Au2Ga5 (C2/c); PBEsol; formation enthalpy -0.16 eV per atom
Al2AsSb (Pmc2_1); PET-MAD-S 1.6 (machine-learned potential); formation enthalpy -0.40 eV per atom
Ag12Sn2BiSb (I4/mmm); PBEsol; formation enthalpy 0.00 eV per atom
VCr2Mn (F-43m); WC (remark: doubtful: it includes the strain energy of another functional's geometry); formation enthalpy 0.03 eV per atom